DFT results

Ba5Sb2OSe (space group P4/mmm) was studied in DFT-PBEsol, where its formation energy from the elements equals -1.63 eV per atom.
Within DFT-PBEsol, the indium nickel bismuth antimonide In4Ni4BiSb3 (space group P-43m) (remark: without LO-TO splitting) is found to have a maximum zone-center phonon frequency (no LO-TO splitting) of 187 1/cm.
ordered MgS0.2Te0.8 (space group I-4m2) was studied in DFT-PBEsol, where its calculated lowest direct band-gap energy E_dir equals 2.140 eV.
the cadmium tin selenide CdSnSe2 (space group P4/mmm) (in the PbSnSe2 lattice) was studied in DFT-r2SCAN, where its DOS within ~0.2 eV of E_F equals 0.165 states/eV per atom and its average band velocity magnitude at E_F equals 6.880 10⁵ m/s.